- oxygen vacancy in amorphous In–Ti–O (In:Ti = 5:1): r2SCAN (remark: a learned potential made the glass; not checked against measurements; the RPA puts such levels lower in energy; single trapped electrons weren't searched, and may be lower in hybrids; leaves out sites that trap nothing; some of its traps are shallow in r2SCAN, and may ionise in a larger cell) site-to-site variation (standard deviation) of the +2/0 defect level 0.36 eV, σ[ε(+2/0)] over sites, any downhill hops included for each charge state 0.33 eV, standard deviation over sites of the +2/0 transition level, both charges at one site 0.40 eV
- zinc-blende InP [No. 216], Ga substitutional on P, charge 0, spin 1, about C3v symmetry, nucleus: In with 4 P at 2.55 to 2.56 Å, 6.55 Å from the atom with the most spin, mean of 3 alike: HSE06 (remark: the ground state is unsure) spin-up minus spin-down electron count in the atom's Voronoi cell 0.007 electrons, PAW-sphere s spin population of the atom 0.001 electrons, PAW-sphere p spin population of the atom 0.006 electrons, d-orbital spin population in the atom's PAW sphere 0.002 electrons